Computed values

Crystal & Symmetry & System & Functional & Remark & E$_{form}$ [eV] \\
\hline
Mo$_{2}$FeCsO$_{8}$ & P-3 & neutral interstitial Cs ($\mathrm{Cs_{i}}$), 36-atom cell, chemical potentials of the pure elements & DFT (PBEsol) & not the ground state & -2.13 \\